1. Sn3MoF9 (space group Cc), 119Sn Mössbauer spectrum: r2SCAN ⟨δ⟩ relative to CaSnO$_3$ or SnO$_2$ 3.42 mm/s
2. Sr$_2$YPd$_4$Sn$_3$ (space group #115), 119Sn Mössbauer effect: r2SCAN ⟨δ⟩ relative to CaSnO$_3$ or SnO$_2$ 1.76 mm/s